Li4Al3Ge3O12Cl (P-43n, no. 218) by r²SCAN → mean atomic volume 13.8 Å³/atom
Tl2AcNpSe4 (P2/m, no. 10) by r2SCAN+rVV10 → nearest-neighbour Np–Se distance 2.96 Å, nearest-neighbour Ac–Se distance 3.08 Å, nearest-neighbour Tl–Se distance 3.29 Å